{"formula": "beta-Si3N4", "sg": "P63/m", "case": "started as P63/m", "xc": "PBE+D3(BJ)", "remark": "doubtful: it includes the strain energy of another functional's geometry", "relative energy vs. the I-43d polymorph [meV per atom]": -74.24}